First-principles data

When BaMgAl (space group #139) is calculated with r2SCAN meta-GGA (remark: without LO-TO splitting), the highest Γ-point phonon frequency is 292 cm⁻¹. When Ba3GeO (space group #221) is calculated with MACE-MPA-0 (machine-learned potential), the formation energy from the elements is -1.30 eV per atom. We ran HSE03 on lanthanum cobalt oxide (LaCoO3) (space group #167) and found that its theoretical bandgap is 2.36 eV. Experimentally, LaCoO3 (R-3c) has a band gap of 0.5 eV (perovskite, low-spin state, t2g to eg gap). When Ba2ZnO2ClBr (space group I4mm) is calculated with GAM, the low-frequency dielectric constant is 14.8.